DFT results

When a Ga_Si center (site 3 of 3) in monoclinic GeSiCSn in #8 (Ga doping level: 16.7%) is calculated with r2SCAN, the density of states within about 0.4 eV of the Fermi level is 0.124 states/eV per atom.